Simulation summary

Formula	Case	Method	Remark	Result
HfO2 in the polar orthorhombic Pca2_1 structure with La replacing 3.12% and Sc replacing 3.12% of the cations, charge-balanced by vacancies on 1.56% of the O sites	stress-free, one quasi-random Hf30LaScO63 cell, single domain, axis 1 the long one and 3 along the polarization as counted from fluorite	r2SCAN+rVV10	not checked against measurements	piezoelectric stress coefficient e33 -1.43 C/m2; piezoelectric stress coefficient e31 -1.47 C/m2; piezoelectric stress coefficient e32 -1.59 C/m2; piezoelectric stress coefficient e15 -0.23 C/m2; piezoelectric stress coefficient e24 0.56 C/m2
polar orthorhombic (Pca21) HfO2 with Sc on 6.25% of the cation sites and compensating vacancies on 1.56% of the O sites	(001) film at -3% biaxial strain, one quasi-random Hf30Sc2O63 cell, single domain, axis 1 the long one and 3 along the polarization as counted from fluorite	DFT (PBEsol)	not checked against measurements	piezoelectric stress coefficient e33 -0.31 C/m2; piezoelectric stress coefficient e31 -0.48 C/m2; piezoelectric stress coefficient e32 -1.47 C/m2; piezoelectric stress coefficient e15 0.07 C/m2; piezoelectric stress coefficient e24 0.86 C/m2
wurtzite Al0.67Sc0.33N co-doped with Zn (4.17% of cation sites) and Hf (4.17% of cation sites)	stress-free, one quasi-random Al28Sc16Hf2Zn2N48 cell, single domain	r2SCAN+rVV10	not checked against measurements	piezoelectric stress coefficient e33 2.70 C/m2; piezoelectric stress coefficient e31 -0.74 C/m2; piezoelectric stress coefficient e15 -0.24 C/m2; clamped-film piezoelectric coefficient e31,f -2.66 C/m2
wurtzite GaN with Sc on 50% of the cation sites	(0001) film at +3% biaxial strain, one quasi-random Ga24Sc24N48 cell, single domain	DFT-LDA	not checked against measurements	piezoelectric stress coefficient e33 4.73 C/m2; piezoelectric stress coefficient e31 -0.77 C/m2; piezoelectric stress coefficient e15 -0.08 C/m2; clamped-film piezoelectric coefficient e31,f -5.46 C/m2
polar o-HfO2 with 3.12% of the cations replaced by Sr and 1.56% of the O sites left vacant as compensation	(001) film at -3% biaxial strain, one quasi-random Hf31SrO63 cell, single domain, axis 1 the long one and 3 along the polarization as counted from fluorite	DFT (PBEsol)	not checked against measurements; functionals disagree widely	piezoelectric stress coefficient e33 -0.53 C/m2
In-substituted wurtzite GaN (33.3% cation-site substitution)	(0001) film at 0% biaxial strain, one quasi-random Ga32In16N48 cell, single domain	r2SCAN+rVV10	not checked against measurements	piezoelectric stress coefficient e33 0.98 C/m2; piezoelectric stress coefficient e31 -0.51 C/m2; piezoelectric stress coefficient e15 -0.37 C/m2; clamped-film piezoelectric coefficient e31,f -0.81 C/m2
polar orthorhombic (Pca21) ZrO2 with Pr on 6.25% of the cation sites and compensating vacancies on 1.56% of the O sites	stress-free, one quasi-random Zr30Pr2O63 cell, single domain, axis 1 the long one and 3 along the polarization as counted from fluorite	r2SCAN+rVV10	not checked against measurements	piezoelectric stress coefficient e33 -1.74 C/m2; piezoelectric stress coefficient e31 -1.58 C/m2; piezoelectric stress coefficient e32 -1.95 C/m2; piezoelectric stress coefficient e15 -0.26 C/m2; piezoelectric stress coefficient e24 0.69 C/m2
wurtzite Al0.67Sc0.33N co-doped with Mg (4.17% of cation sites) and Ti (4.17% of cation sites)	stress-free, one quasi-random Al28Sc16Ti2Mg2N48 cell, single domain	r2SCAN meta-GGA	not checked against measurements	piezoelectric stress coefficient e33 2.58 C/m2; piezoelectric stress coefficient e31 -0.68 C/m2; piezoelectric stress coefficient e15 -0.21 C/m2; clamped-film piezoelectric coefficient e31,f -2.43 C/m2
polar o-Hf0.5Zr0.5O2 with 3.12% of the cations replaced by Sr and 1.56% of the O sites left vacant as compensation	(111) film at +3% biaxial strain, one quasi-random Zr16Hf15SrO63 cell, single domain, axis 1 the long one and 3 along the polarization as counted from fluorite	r2SCAN+rVV10	not checked against measurements; functionals disagree widely	piezoelectric stress coefficient e33 -1.58 C/m2
polar orthorhombic (Pca21) ZrO2 with Sc on 6.25% of the cation sites and V on 6.25% of the cation sites	stress-free, one quasi-random Zr28Sc2V2O64 cell, single domain, axis 1 the long one and 3 along the polarization as counted from fluorite	DFT (PBEsol)	not checked against measurements	piezoelectric stress coefficient e33 -2.29 C/m2; piezoelectric stress coefficient e31 -3.18 C/m2; piezoelectric stress coefficient e32 -2.79 C/m2; piezoelectric stress coefficient e15 -0.61 C/m2; piezoelectric stress coefficient e24 0.77 C/m2
wz-AlN containing Mg and Hf at overall cation-site fractions of 12.5% and 12.5%, with the dopants arranged in unbroken columns along [0001]	stress-free, Al36Mg6Hf6N48 cell, single domain	r2SCAN+rVV10	not checked against measurements	piezoelectric stress coefficient e33 2.05 C/m2; piezoelectric stress coefficient e31 -0.72 C/m2; piezoelectric stress coefficient e15 -0.27 C/m2; clamped-film piezoelectric coefficient e31,f -1.55 C/m2
wurtzite GaN with Mg on 4.17% of the cation sites and Sn on 4.17% of the cation sites	stress-free, one quasi-random Ga44Mg2Sn2N48 cell, single domain	HSE06 hybrid DFT	not checked against measurements	piezoelectric stress coefficient e33 0.84 C/m2; piezoelectric stress coefficient e31 -0.44 C/m2; piezoelectric stress coefficient e15 -0.31 C/m2; clamped-film piezoelectric coefficient e31,f -0.65 C/m2